DFT results

Within RPBE on r2SCAN geometries, the recoil ejection of HfF from the surface of monoclinic HfO2(-111), starting from the bare surface, with 2 F put in place of O at 0.8 per nm² (collective kick of the HfF unit (shared ligands in) along the surface normal, outward, 6 Hf–O and 2 F–Hf bonds to the surface, Hf at −1.59 Å relative to the highest atom, 1.31 nm² cell, 0 K) (remark: not checked against measurements) is found to have a neutral HfF removal energy at frozen geometry of 17.39 eV.